r2SCAN ΔSCF on r2SCAN+rVV10 geometries gives a C atom (in CO; bonded to O, and to Al of the surface) of the adsorbed product of the step Ni(CO)4 → Ni(CO)3* + CO* on adsorbate-free Al(111) (adsorbed at a surface density of 0.91 × 10¹⁴ per cm²) (remark: its lab check passed, but had no case like this; the product may have lower forms) a C 1s core-level binding energy relative to E_F (calibrated against one experimental peak) of 285.75 eV. r2SCAN ΔSCF on r2SCAN+rVV10 geometries predicts that a C atom (bonded to 2 H, C and S) of intact adsorbed EtSH on hydroxylated α-Al₂O₃(11̄02) (4.1 terminal OH/nm², 4.1 bridging OH/nm²) (adsorbed at a surface density of 0.82 × 10¹⁴ per cm²) (remark: its lab check passed, but had no case like this; at best metastable, as a reacted form is lower) has an E_B(C 1s) (adsorbate-free surface E_vac = 0, calibrated to one experimental line) of 290.41 eV. r2SCAN ΔSCF on r2SCAN+rVV10 geometries gives a C atom (in C5H2F6O2; bonded to 3 F and C; one of 2 alike) of reacted hexafluoroacetylacetone (enol) (inserted into a surface Si-Si bond) on Si(100)-2×1 surface saturated with H–Si–Si–NH₂ dimers, all oriented the same way within a row (adsorbed at a surface density of 0.85 × 10¹⁴ per cm²) (remark: its lab check passed, but had no case like this; other products may be lower; less sure, as electrons probably drifted into a level that the hole pulls down) an E_B(C 1s) (adsorbate-free surface E_vac = 0, calibrated to one experimental line) of 296.82 eV. HSE06 ΔSCF on r2SCAN+rVV10 geometries gives a C atom (in C6H18N3Zr; bonded to 3 H and N; one of 6 alike) of the adsorbed product of the step Zr(NMe2)4 → Zr(NMe2)3* + NMe2* on bare monoclinic HfO2(-111) (coverage 0.76 per nm²) (remark: its lab check passed, but had no case like this; the product may have lower forms) an E_B(C 1s) (adsorbate-free surface E_vac = 0, calibrated to one experimental line) of 290.81 eV. r2SCAN ΔSCF on r2SCAN+rVV10 geometries gives a C atom (bonded to H and 2 C, and to Ti of the surface; one of 2 alike) of intact adsorbed MgCp2 on clean anatase TiO₂(101) surface (adsorbed at a surface density of 0.86 × 10¹⁴ per cm²) (remark: its lab check passed, but had no case like this; partly dissociated, with a bond stretched by over 18%) an E_B(C 1s) (adsorbate-free surface E_vac = 0, calibrated to one experimental line) of 288.64 eV. PBEsol ΔSCF on r2SCAN+rVV10 geometries gives a C atom (bonded to 3 H and N; one of 2 alike) of intact adsorbed SiH3(NMe2) on Ir(111), with a quarter layer of O in fcc hollows (2×2) (coverage 0.98 per nm²) (remark: its lab check passed, but had no case like this; at best metastable, as a reacted form is lower) a C 1s core-level binding energy relative to E_F (calibrated against one experimental peak) of 285.04 eV. PBEsol ΔSCF on r2SCAN+rVV10 geometries gives a C atom (in C8H19N2Ta; bonded to N and 3 C) of the adsorbed product of the step O-H* + O-Ta(NtBu)(NEt2)2* → (O)2Ta(NtBu)(NEt2)* + HNEt2 (earlier: Ta(NtBu)(NEt2)3 binds at O-H and loses NEt2 as HNEt2) on amorphous Ta2O5 with 4.7 OH per nm² (coverage 0.79 per nm²) (remark: its lab check passed, but had no case like this; one small patch, and a learned potential made the glass; the surface is metastable, as it has a lower form; the product may have lower forms) an E_B(C 1s) (adsorbate-free surface E_vac = 0, calibrated to one experimental line) of 290.24 eV. HSE06 ΔSCF on r2SCAN+rVV10 geometries gives a C atom (in C5H5MgO3; bonded to H, 2 C and Mg) of the adsorbed product of the step O-Mg(C5H5)* + O3 → O-Mg(C5H5O3)* (earlier: MgCp2 binds at O-H and loses Cp as CpH) on hydroxyl-covered MgO(111) bearing 13.1 bridge-bonded OH per nm² (adsorbed at a surface density of 1.09 × 10¹⁴ per cm²) (remark: its lab check passed, but had no case like this; the product may have lower forms) an E_B(C 1s) (adsorbate-free surface E_vac = 0, calibrated to one experimental line) of 286.61 eV. r2SCAN ΔSCF on r2SCAN+rVV10 geometries gives a C atom (bonded to 2 C and F, and to Zr of the surface) of intact adsorbed hexafluorobutadiene on hydroxyl-covered monoclinic ZrO₂(1̄11) with a bridging OH density of 4.5 × 10¹⁴ cm⁻² (adsorbed at a surface density of 0.75 × 10¹⁴ per cm²) (remark: its lab check passed, but had no case like this) an E_B(C 1s) (adsorbate-free surface E_vac = 0, calibrated to one experimental line) of 290.51 eV. PBEsol ΔSCF on r2SCAN+rVV10 geometries gives a C atom (in C4H13N2OV; bonded to 3 H and N; one of 4 alike) of the adsorbed product of the step O-V(NMe2)3* + H2O → O-V(NMe2)2(OH)* + HNMe2 (earlier: V(NMe2)4 binds at O-H and loses NMe2 as HNMe2) on α-cristobalite SiO₂(101) with 4.9 Q³ silanols/nm² (adsorbed at a surface density of 0.61 × 10¹⁴ per cm²) (remark: its lab check passed, but had no case like this; the product may have lower forms) an E_B(C 1s) (adsorbate-free surface E_vac = 0, calibrated to one experimental line) of 291.18 eV. RPBE ΔSCF on r2SCAN+rVV10 geometries gives a C atom (in C2H5; bonded to 2 H and C, and to Ti of the surface) of the adsorbed product of the step ZnEt2 → ZnEt* + Et* on bare TiN(100) (coverage 0.86 per nm²) (remark: its lab check passed, but had no case like this; the product may have lower forms) a C 1s core-level binding energy relative to E_F (calibrated against one experimental peak) of 283.22 eV. r2SCAN ΔSCF on r2SCAN+rVV10 geometries predicts that a C atom (bonded to H and 2 C, and to Ru of the surface; one of 2 alike) of intact adsorbed HfCp2Me2 on bare Ru(0001) (coverage 0.99 per nm²) (remark: its lab check passed, but had no case like this; partly dissociated, with a bond stretched by over 18%) has a C 1s core-level binding energy relative to E_F (calibrated against one experimental peak) of 284.10 eV.